Computed values

crystal & system & theory & remark & result \\
\hline
Si(111), with one H on each top Si atom & etch step (*Si)GeH2F → *SiH + GeHF(g) (GeHF leaving), 1.15 nm² cell & RPBE//r2SCAN+rVV10 & r2SCAN+rVV10 missed its lab check on barriers; a higher saddle may lie on the way; other bonds change too; the products lie above the transition state; the saddle covers only a later part of the step & energy barrier 1.02 eV; overall activation energy with desorption included, taken as the largest climb from any state to a later one 1.02 eV \\
α-cristobalite SiO$_2$(101) with 2.4 -OSi(CH3)3 nm⁻² and 2.4 OH nm⁻² & etch step (*O)Si(CH3)3 + HF(g) → *OH + SiF(CH3)3(g) (HF breaking the last Si-O back bond), 1.63 nm² surface cell & ωB97M-V//r2SCAN+rVV10 & r2SCAN+rVV10 missed its lab check on barriers & intrinsic activation energy (relative to the adsorbed reactant) 1.30 eV; saddle-point energy relative to the separated reactants 0.77 eV; energy barrier of the back reaction from the adsorbed products 1.61 eV \\